Computed values

We ran HSE06//r2SCAN+rVV10 on the removal of one surface atom as NH3(g) on F- and NH-bearing amorphous Si₃N₄, restructured, with 1.7 HF/nm² adsorbed (periodic surface cell, 1.16 nm² in area) (remark: not checked against measurements; a rebuilt layer, which a real surface needn't reach; an upper bound; one patch of a glass that a learned potential made) and found that its removal energy at the easiest site found, with any ligands taken from the surface is 3.35 eV.